{"formula": "hexane adsorbed on α-cristobalite SiO2(101) with 4.9 single silanols per nm²", "case": "coverage 0.61 per nm², intact", "xc": "rev-vdW-DF2//r²SCAN+rVV10", "remark": "the same calculation in r2SCAN+rVV10 missed its lab check", "adsorption energy (negative if bound) [eV]": -0.42}